{"formula": "interstitial H near the SiO₂/Si(110) interface", "case": "site in a-SiO₂ at 3.0 Å from interface no. 2, bound to 1 O in the +1 state and to 1 Si in the -1 state", "xc": "HSE06", "remark": "one site in one model; a metastable level; its rebonding leaves an atom further out short of a bond; the H stays a proton, with its electrons on the stack's own atoms; its depth differs with its charge; this method missed its lab check; includes rebonding", "ΔQ between the relaxed geometries of charge states 0 and -1 [amu^½ Å]": 12.2}
{"formula": "hexagonal La2O3", "sg": "P-3m1", "case": "Ni on La's site, net spin 6 μB at charge +3 and 5 μB at charge +2", "xc": "r²SCAN", "remark": "the same atoms are lower as another defect; the spin is unsure; one charge would lose its carrier to a band", "mass-weighted atomic displacement between the relaxed +3 and +2 charge states [amu^½ Å]": 5.15, "largest atomic displacement between the +3 and +2 charge states [Å]": 0.54}
{"formula": "bixbyite yttrium sesquioxide", "case": "substitutional Ni impurity at the Y site, Y site surrounded by 6 O atoms averaging 2.28 Å away, m_tot(q = 0) = 1 μB, m_tot(q = -1) = 2 μB", "xc": "HISS", "mass-weighted atomic displacement between the relaxed 0 and -1 charge states [amu^½ Å]": 2.91, "largest atomic displacement between the 0 and -1 charge states [Å]": 0.27}
{"formula": "antiferrodistortive strontium titanium trioxide", "case": "substitutional Os impurity at the Ti site, spin magnetic moments of 0 and 1 μB in charge states +4 and +3, respectively", "xc": "HSE06", "remark": "depends on the cell's size; may include a distortion of the host itself", "mass-weighted atomic displacement between the relaxed +4 and +3 charge states [amu^½ Å]": 1.62, "largest atomic displacement between the +4 and +3 charge states [Å]": 0.07}